First-principles data

clean Si(001)-2×1, band of the rock of SiH2 bonded to C and Ge (mixed with the rock of CH3 bonded to Si; one mode per cell) at the reacting site after the step SiH3CH3(g) → SiH2CH3* + H* (at neighbouring atoms of two dimers in one row (bare Si and bare Ge)), 2.4 nm² cell
functional: r²SCAN+rVV10
remark: the product may have lower forms
harmonic wavenumber: 449 cm-1
harmonic wavenumber with D in place of H: 338 cm-1

β-Si3N4(0001) functionalized with NH2 at 6.0/nm² and NH at 6.0/nm², band of the rock of CH3 bonded to N (the highest in wavenumber of 4 such; 2 modes per cell) at the reacting site after the step N-H* + HfCp(NMe2)3 → N-Hf(C5H5)(NMe2)2* + HNMe2, cell area 1.5 nm²
functional: rev-vdW-DF2
remark: such values missed their lab check in r2SCAN+rVV10; the product may have lower forms
harmonic wavenumber (intensity-weighted mean): 1226 cm-1

hydroxylated monoclinic HfO2(-111), with 2.3 terminal OH and 2.3 bridging OH per nm², band of the bend of OH bonded to two Hf (the highest in wavenumber of 3 such; one mode per cell) at the reacting site before the step O-HfCl3* + H2O → O-HfCl2(OH)* + HCl (earlier: HfCl4 binds at O-H and loses Cl as HCl), 1.3 nm² cell
functional: r²SCAN+rVV10
remark: such values missed their lab check in r2SCAN+rVV10
harmonic wavenumber: 780 cm-1

zinc-blende Si0.5Ge0.5, H_i center, an ordered alloy, charge -1, C3v symmetry, local vibrational mode: the highest of 3, mainly a stretch of Si-H
functional: HSE06 at r²SCAN's lattice
remark: rough, as the stretch pulls hard on its neighbours
harmonic wavenumber (64-site cell, one k-point): 1465 cm-1

(101)-oriented alpha-cristobalite SiO2 with 4.9 Q3 Si-OH surface sites per nm², band of the O-H stretch of OH bonded to Si (one mode per cell) at the reacting site after the step O-H* + MoOCl4 → O-MoOCl3* + HCl, cell area 1.6 nm²
functional: r²SCAN+rVV10
remark: such values missed their lab check in r2SCAN+rVV10; the product may have lower forms
harmonic wavenumber: 3810 cm-1
anharmonic wavenumber (Morse estimate): 3624 cm-1
harmonic wavenumber with D in place of H: 2775 cm-1

clean Si0.75Ge0.25(001)-2×1, band of the umbrella of SiH3 bonded to Si (one mode per cell) at the reacting site after the step SiH4(g) → SiH3* + H* (at the two atoms of one dimer (bare Si and bare Si)), cell area 2.4 nm²
functional: PBEsol
remark: the product may have lower forms
harmonic wavenumber: 805 cm-1

α-Al2O3(0001) (hydroxylated, bridging OH: 15.3 nm⁻²), band of the bend of OH bonded to two Al (mixed with the bend of OH bonded to two Al and Mo; the 2nd highest in wavenumber of 4 such; 5 modes per cell) at the reacting site after the step O-H* + O-MoF5* → (O)2MoF4* + HF (earlier: MoF6 binds at O-H and loses F as HF), cell area 1.4 nm²
functional: PBEsol
remark: such values missed their lab check in r2SCAN+rVV10; the product may have lower forms
harmonic wavenumber (intensity-weighted mean): 923 cm-1

Ge(100)-(2×1) with the dangling bond of each dimer atom saturated by H, gain peak (mostly the N-C stretch of CH3 bonded to N) in the infrared difference spectrum (after less before, reacting groups only, field normal to the surface, 20 cm-1 line width) of the step Ge-H* + Hf(NEtMe)4 → Ge-Hf(NEtMe)3* + HNEtMe, cell area 1.3 nm²
functional: r²SCAN+rVV10
remark: the product may have lower forms
harmonic wavenumber: 992 cm-1